DFT (r2SCAN) predicts that YSiTe3 (space group R-3) has a mean atomic volume of 34.9 A^3/atom.